Crystal; Symmetry; System; Method; Remark; Result; lab value
Rh2Si (100); Pnma; d_slab = 8.0 Å; r2SCAN+rVV10; -; work function 4.52 eV; -
Mg3Pt7; -; slab model of the (100) surface, approximately 14 Å thick, {110} in cubic notation, with zinc replacing the outermost magnesium; r²SCAN; -; density of states within about 0.2 eV of the Fermi level 0.613 states/eV per atom; -
MoPd4; R-3m; -; r²SCAN; -; volume 15.0 Å³ per atom; -
Hf5C4N; C2/m; -; GAM; doubtful: it includes the strain energy of another functional's geometry; energy of formation -0.52 eV per atom; -
WPt3Ni; -; slab model of the (010) surface, thickness ≈ 14 Å, indices referred to the ordered cell; LDA; -; work function 5.26 eV; -
YGa4 (100); Imma; d_slab = 6.6 Å; r2SCAN+SOC; doubtful: it includes the strain energy of another functional's geometry; surface energy 0.86 J/m²; -
WMoTe4; Cmm2; sheet, 1 layer; r²SCAN; -; mean electron mass 0.40 electron masses; -
Hf3ZrBi2P2 (11-20); P3m1; d_slab = 3.8 Å; r²SCAN; -; calculated band gap 0.00 eV; -
Y3NiIn3Sn2 (10-10); P-62m; d_slab = 19.5 Å; mBEEF; doubtful: it includes the strain energy of another functional's geometry; surface energy 0.77 J/m²; -
MnPd3; P63/mmc; neutral He interstitial, 24-atom cell, Pd-rich; r²SCAN; -; defect formation energy 3.51 eV; -
BaAg2InSe4 (100); I-42m; d_slab = 10.8 Å; LDA; -; density of states within about 0.2 eV of the Fermi level 0.535 states/eV per atom; -
BaMgO2; P4/nmm; -; MACE-MPA-0 (machine-learned potential); -; volume 15.8 Å³ per atom; -
Pd2Te; I4/mmm; -; GGA-PBEsol; -; volume 17.3 Å³ per atom; -
β-Cr2N; P-31m; -; GGA-PBEsol; -; density of states within about 0.4 eV of the Fermi level 1.045 states/eV per atom; -
NbSeI; F-43m; -; HSE03+SOC; doubtful: the cell's symmetry or starting geometry may have kept it from a lower structure; calculated band gap 0.00 eV; -
Mg2Ni3B; R-3m; neutral boron interstitial, 24-atom host supercell, chemical potentials taken from the elemental phases; HSE06; doubtful: it includes the strain energy of another functional's geometry; defect formation energy 0.54 eV; -
AgCl; P42/mnm; (100) surface, 3.5 Å film; mTASK; -; ionization potential 5.13 eV; AgCl (Fm-3m): ionisation energy 7.55 eV (UPS)
Rh5Sn; Cmmm; (010) surface, 11.6 Å film; N12; doubtful: it includes the strain energy of another functional's geometry; surface energy 2.56 J/m²; -
Gd2Mo3O12; P-42_1m; sulfur dopant on an oxygen site (site 3 of 4), 1-in-24 replacement; r²SCAN; -; "net spin moment of the cell 28 μB; largest spin moment on one atom 6.750 μB"; -
Au3Ag2In (001); P2/m; d_slab = 19.2 Å; HSE06; doubtful: it includes the strain energy of another functional's geometry; surface energy 0.73 J/m²; -
TaAu (110); P4/mmm; d_slab = 12.2 Å; HSE12s; -; work function 4.35 eV; -
AgP2BiS6; P-1; chlorine dopant on a sulfur site (site 2 of 6), 1-in-24 replacement; LDA; doubtful: it includes the strain energy of another functional's geometry; substitution energy 0.47 eV; -
ZnPt20Ag15; Cm; -; GGA-PBEsol; -; density of states within about 0.4 eV of the Fermi level 0.788 states/eV per atom; -
MoMnNi14; P4/mmm; iron dopant on a nickel site (site 1 of 5), 1-in-28 replacement; GGA-PBEsol; -; substitution energy -0.34 eV; -